Computed values

* LuNbS₄ (P2/c): r²SCAN frequency of the lowest Γ-point optical mode (negative values denote imaginary frequencies) 67.30 cm⁻¹
* WC-type ZrS, -2% (101̄0) biaxial strain: HSE06 frequency of the lowest Γ-point optical mode (negative values denote imaginary frequencies) 341.5 cm⁻¹
* Mg2Hg2SSe3 (P3m1): PBEsol frequency of the lowest Γ-point optical mode (negative values denote imaginary frequencies) 20.49 cm⁻¹
* Ca₂Pt₃Cu (R3̄m): HSE06 frequency of the lowest Γ-point optical mode (negative values denote imaginary frequencies) 56.19 cm⁻¹